NiPtAl2 (P4/mmm), -0.8% uniaxial strain along [001] by DFT (LDA) → near-Fermi-level density of states (DOS, window half-width ≈ 0.2 eV) 0.407 states/eV per atom, ⟨v_F⟩ 6.759 10⁵ m/s
Sc3Pt2Ga (P4/mmm) by MS1 → near-Fermi-level density of states (DOS, window half-width ≈ 0.2 eV) 0.470 states/eV per atom